Computed values

SiH<sub>2</sub>I* on Co/Si-terminated CoSi(100) precovered with 4.3 PF<sub>3</sub>/nm², supercell area of 1.17 nm²; rev-vdW-DF2 (remark: this method missed its lab check on clean surfaces); formation energy relative to SiH<sub>4</sub>(g), HI(g) and H<sub>2</sub>(g): -1.52 eV; adsorption energy difference from the bare surface (positive if weaker): 1.21 eV
extra O atom at an interstitial site near the amorphous HfO<sub>2</sub>/amorphous In<sub>2</sub>O<sub>3</sub> interface, 6.8 Å inside amorphous In<sub>2</sub>O<sub>3</sub> from interface 1, 1×In + 2×O bonding in charge state +2, 4×In in charge state -2, Fermi level at VBM(a-In<sub>2</sub>O<sub>3</sub>), μ referenced to gas-phase O<sub>2</sub>; HISS (remark: one site in one model; its depth differs with its charge; not checked against measurements); defect formation energy in charge state +2: -3.14 eV
interstitial H near the Ge(110)/GeO<sub>2</sub> interface, 2.4 Å into the Ge from interface 2, bonded to 2 Ge at charge +1 and to 1 Ge at charge -1, E<sub>F</sub> at the Ge VBM, vs. H<sub>2</sub> molecules; r²SCAN (remark: one site in one model; not checked against measurements); defect formation energy in charge state +1: 1.15 eV; defect formation energy in charge state 0: 1.65 eV; defect formation energy in charge state -1: 1.68 eV
adsorbed CHOH on Ir(211) with preadsorbed F at 12.8 atoms/nm², supercell area of 1.09 nm²; r2SCAN+rVV10//rev-vdW-DF2 (remark: the same calculation in rev-vdW-DF2 missed its lab check on clean surfaces); formation energy relative to CH<sub>4</sub>(g), H<sub>2</sub>O(g) and H<sub>2</sub>(g): 0.78 eV; adsorption energy difference from the bare surface (positive if weaker): 0.31 eV
O-vacancy defect near the HfO<sub>2</sub>(100) (orthorhombic)/SiO<sub>2</sub> (amorphous) interface, 5.7 Å into the amorphous SiO2 from interface 1, at a site bonded to 2 Si, Fermi level at the VBM of orthorhombic HfO2, against O2 molecules; r²SCAN (remark: one site in one model; not checked against measurements); defect formation energy in charge state 0: 5.61 eV
SiH<sub>3</sub>SiH<sub>2</sub>SiH<sub>2</sub> adsorbed on (112)-oriented, Si-terminated tetragonal WSi<sub>2</sub> after predeposition of 9.6 Si atoms per nm², supercell area of 1.24 nm²; RPBE//rev-vdW-DF2 (remark: the same calculation in rev-vdW-DF2 missed its lab check on clean surfaces; the surface itself rearranges); formation energy relative to SiH<sub>4</sub>(g) and H<sub>2</sub>(g): 0.19 eV; adsorption energy difference from the bare surface (positive if weaker): 0.42 eV
O vacancy near the interface of HfO2/SiO2 on Si(001) (model 2), 3.7 Å into the amorphous HfO2 from interface 3, the second interface of SiO2 with HfO2, at a site bonded to 3 Hf, Fermi level at the VBM of Si, against O2 molecules; HISS (remark: one site in one model; not checked against measurements); defect formation energy in charge state +1: 5.08 eV; defect formation energy in charge state 0: 6.43 eV
S_O defect near the amorphous HfO<sub>2</sub>/1L MoS<sub>2</sub> interface, 1.2 Å into the amorphous HfO2 from interface 1, at a site bonded to 3 Hf, Fermi level at the VBM of monolayer MoS2, against orthorhombic S8 and O2 molecules; HISS (remark: one site in one model; includes a wider rearrangement of the stack; not converged with the cell's size; not checked against measurements); defect formation energy in charge state +6: -2.88 eV; defect formation energy in charge state +4: -2.41 eV; defect formation energy in charge state +3: -0.25 eV